First-principles data

SevenNet-0 (machine-learned potential) predicts that Ba2CuAg3O4 (space group C2/m) has a cell volume per atom of 19 Å^3/atom. PBEsol gives Ga₂GeSe (space group I4̄2d) a cell volume per atom of 24 Å^3/atom.